Simulation summary

Crystal; Space group; System; Theory; Remark; Result
methyl-terminated amorphous SiO₂ with residual OH (2.8 Si-CH₃ and 1.4 OH per nm²), a model of SiOCH; -; 1,2-ethanedithiol adsorbed, 1.45 nm² cell; r2SCAN+rVV10; "not checked against measurements; one patch of a glass that a learned potential made; the slab may have a lower form"; energy change on adsorption of the intact molecule (negative if bound) -0.80 eV
bare Ru(0001) surface; -; "surface Ru atom (bonded to 9 Ru, and to Si of the adsorbate; level with the adsorbate-free surface's top heavy atom) beside reacted SiMeCl3 (split into CH3Cl2Si (on Ru) and Cl (on Ru)), coverage 0.99 per nm²"; r2SCAN on r2SCAN+rVV10 geometries; other products may be lower; "Bader charge on Ru in the ground state -0.34 e; final-state partial charge on Ru from Bader analysis, including the charge of the core hole -0.62 e"
m-HfO₂ (110) slab in vacuum (P21/c, 8 cation layers); -; with 4 H2O taken up on each face per 38 Å² cell; r2SCAN+rVV10; not checked against measurements; "cation layer 1–2 spacing (surface layer = 1, avg. of both sides) 1.536 Å; cation layer 2–3 spacing (surface layer = 1, avg. of both sides) 2.073 Å; cation layer 3–4 spacing (surface layer = 1, avg. of both sides) 1.527 Å; cation layer 4–5 spacing (surface layer = 1, avg. of both sides) 2.087 Å"
reaction WBr₅(g) → WBr₄(g) + Br(g); -; -; ωB97M-V//ωB97X-D3(BJ); not checked against measurements; bond strength (BDE, 0 K) 1.81 eV
gas-phase reaction Ba(guan)2 → Ba(guan) + guan; -; guan: N,N'-diisopropyl-2-dimethylamidoguanidinato; r2SCAN-D4//PBE0-D3(BJ); not checked against measurements; reaction enthalpy for bond cleavage at 298 K 355.9 kJ mol⁻¹
a-InGaZnO₄ (low density, 5.53 g/cc); -; "Zn atom (with a share of the trapped electrons; neighbours O at 1.98, 2.05 and 2.07 Å; nearest metal In at 2.57 Å; 2.03 Å from the defect) at an O vacancy (charge 0; the missing O was bonded to 3 In and 1 Zn; nearest metals In at 1.7 Å, Zn at 2.0 Å, In at 2.5 Å, In at 2.9 Å and In at 2.9 Å)"; LAK ΔSCF on r2SCAN geometries; "not checked against measurements; a learned potential made the glass"; Zn 2p core-level binding energy shift relative to the Zn average in the defect-free film 0.03 eV
diamond cubic silicon; -; Zn(Si) defect, charge -2, no free-carrier scattering; HSE06 (partly with r2SCAN force constants) + T-matrix and Boltzmann transport; the same calculation in r2SCAN missed its lab check on dopants that give free carriers; "defect concentration for a 10% reduction in lattice thermal conductivity at room temperature 5.4e+18 per cm³; defect concentration for a 50% reduction in lattice thermal conductivity at room temperature 1.2e+20 per cm³"
reaction Sc(acac)3(g) + 3 [Al(N(CH3)2)3]2(g) → Al3Sc(s) + 3 Al(N(CH3)2)2(acac)(g) + 12 CH3NCH2(g) + 6 H2(g); -; acac: acetylacetonate; ωB97M-V with measured sublimation enthalpies and rev-vdW-DF2's formation energy of the solid; this method missed its lab check; 298 K reaction enthalpy 21.61 eV
bare W(110); -; reaction SiH2(NEt2)2 → SiH2(NEt2)* + NEt2* (SiH2(NEt2)2 = bis(diethylamino)silane), 1.13 nm² cell; r2SCAN+rVV10; "this method missed its lab check on barriers; crowded by its periodic images"; "transition-state energy relative to the adsorbed state 0.41 eV; transition-state energy relative to the separated reactants -3.66 eV"
gas-phase NH₂⁺ formation via e⁻ + MoO(NH₂)₂ → MoO(NH₂) + NH₂⁺ + 2e⁻; -; -; r2SCAN-D4//ωB97X-D3(BJ); "not checked against measurements; a ground state's spin is unsure"; thermochemical onset at 0 K 14.50 eV
the gas-phase dissociative ionization e⁻ + BEt3 → BEt2 + C2H5⁺ + 2 e⁻; -; -; r2SCAN-D4//ωB97X-D3(BJ); not checked against measurements; thermochemical onset at 0 K 12.17 eV
InMe3 adsorbed on bare Co(0001); -; coverage 1.19 per nm², reacted: split into InCH3 (on Co) and 2 × CH3 (on Co), 2 In-C bonds opened; vdW-DF2; the same calculation in r2SCAN+rVV10 missed its lab check; reactive chemisorption energy, gas-phase reference (negative = exothermic) -1.40 eV
Ba/Nb co-doped tetragonal ZrO₂ (P42/nmc) with 3.12% Ba and 6.25% Nb on the cation sites; -; stress-free, one quasi-random Zr29Nb2BaO64 cell; HSE06; "not checked against measurements; the tetragonal cell is distorted, and is tetragonal only on average"; calculated electronic band gap (counting any defect levels) 4.87 eV
Nb adatom on free-standing O-doped 1H-TaS₂ monolayer (one upper-face S replaced by O); -; where it lands from above; rev-vdW-DF2; -; "electrons lost by Nb according to Bader charge analysis 1.26 e; atomic moment of niobium by Hirshfeld analysis 0.00 μB; net spin moment 0 μB; nearest-neighbor Nb–O distance 1.95 Å; nearest-neighbor Nb–S distance 2.34 Å; nearest-neighbor Nb–Ta distance 2.75 Å"
NiSi₂ (nickel disilicide); Fm3̄m; N atoms randomly occupying interstitial sites, 5.8 per 100 lattice sites; PBEsol; not fully relaxed; "mass density 4.76 g/cm³; volume dilatation referred to a perfect lattice of as many sites (uncertain by no less than 0.5 percentage points) 4.5 %"
VN; P-6m2; Cu migration by the vacancy mechanism, on V's site, paired with a vacancy of V, rich limits set by the pure elements or spontaneous vacancies, ignoring other compounds; r²SCAN; "this method missed its lab check; a structure wasn't relaxed in its final electronic state; diffusion in real samples may be far faster"; "activation energy of diffusion with equilibrium vacancies, V-rich 6.58 eV; activation energy of diffusion with equilibrium vacancies, N-rich 3.87 eV"
theta-alumina; -; Va(Al)–Va(O), charge +2, spin 3/2, on the Al site with 4 O at a mean 1.77 Å and the O site with 3 Al at a mean 1.83 Å, about Cs symmetry, nucleus: Al with 4 O at 1.75 to 1.80 Å, 3.39 Å from the atom with the most spin, mean of 2 alike; PBEsol on HSE06 geometries; "the ground state is unsure; the isotropic part lacks core polarization"; "²⁷Al Fermi contact coupling A_iso -4.27 MHz; axial hyperfine coupling constant b of ²⁷Al with A∥ = a + 2b 0.24 MHz"
HF adsorbed on bare TaC(100); -; coverage 0.78 per nm², intact; vdW-DF2; "the same calculation in r2SCAN+rVV10 missed its lab check; at best metastable, as a reacted form is lower in r2SCAN+rVV10"; electronic adsorption energy ΔE_ads, exothermic negative -0.33 eV
hexagonal AlN (layered, basal planes fixed flat) with site occupancies of 4.17% Ti (cation) and 4.17% C (anion); -; stress-free, one quasi-random Al46Ti2C2N46 cell; r2SCAN+rVV10; -; "Al effective coordination number 4.7; mean bond distance of Al to its bonded neighbours 1.950 Å; Ti effective coordination number 4.8; mean bond distance of Ti to its bonded neighbours 1.998 Å; N effective coordination number 4.7; mean bond distance of N to its bonded neighbours 1.951 Å"
Ca₅Ag₃; I4/mcm; r2SCAN structure; HSE06 + Boltzmann transport with a constant mean free path; the same calculation in r2SCAN missed its lab check; "apparent Hall density at T = 295 K based on the magnitude of the average R_H 1.22 ×10²² cm⁻³; Hall mobility μ_H at 295 K per nanometer of mean free path 2.61 cm2/V·s"
La-doped wurtzite Al₀.₇₅Sc₀.₂₅N with La on 2.08% of cation sites; -; stress-free, one quasi-random Al35Sc12LaN48 cell; HSE06; this method missed its lab check; calculated electronic band gap (counting any defect levels) 4.54 eV
reaction Me-amd* → CH3NC(CH3)NCH2* + H* on Ru/Si-terminated CsCl-type RuSi(110); -; Me-amd: N,N'-dimethylacetamidinate; rev-vdW-DF2; not checked against measurements; energy change of the surface reaction, each species adsorbed on its own 0.39 eV
*CH₂CHCCH → *CH₂CHCC + *H on the Al/Rh-terminated RhAl(110) facet; -; -; r2SCAN+rVV10//rev-vdW-DF2; not checked against measurements; energy change of the surface reaction, each species adsorbed on its own 0.43 eV
HfZrO4; Pc; Al on Zr's site, polar orthorhombic phase, Hf and Zr in alternate (001) planes, charge 0, spin 1/2, about C1 symmetry, nucleus: Al with 6 O at 1.92 to 2.00 Å, part of the defect, 1.97 Å from the atom with the most spin; DD-PBE0 on HSE06 geometries; a lower, rearranged state exists; "²⁷Al C_Q 3.11 MHz; N↑ − N↓ in the atom's Voronoi cell -0.008 electrons"